Q: What does PBEsol give for rhombohedral Ba1 F2 Sr1 (R-3m) (-1.5% (0001) biaxial strain)?
A: The electronic DOS in a window of about ±0.2 eV centered on the Fermi energy is 0.321 states/eV per atom, the mean Fermi velocity ⟨v<sub>F</sub>⟩ is 2.415 10⁵ m/s, the E(ε) − E(0) is 2.869 meV per atom and the mean in-plane stress σ<sub>∥</sub> (positive = tensile) is -1.120 GPa.